Ti-terminated Ti2AlN(0001) with a TiN(001) overlayer was studied in r2SCAN+rVV10, where its ideal work of separation (W_sep) equals 3.13 J/m2, its work of adhesion (limited to the metal's work of cohesion) equals 3.13 J/m2, its contact angle (CA) equals 41.0 degrees and its interlayer distance at the interface equals 2.08 angstrom.